DFT results

| Crystal | Space group | Functional | Calculated density [g/cc] | ΔE vs. competing phases [meV atom⁻¹] | E$_{coh}$ per atom [eV per atom] |
|---|---|---|---|---|---|
| dicalcium germanide (Ca$_{2}$Ge) | Fm-3m, no. 225 | r2SCAN meta-GGA | 2.75 | -75 | 3.41 |